Calculated properties

crystal  case  method  remark  vertical emission energy if radiative (hole capture at charge -5) [eV]
monoclinic HfO2  Re_Hf, net magnetization 1 μB (q = -4), 0 μB (q = -5)  DFT-HSE06  an unsure charge correction; the host also self-traps holes; such energies were too low in their lab check  4.30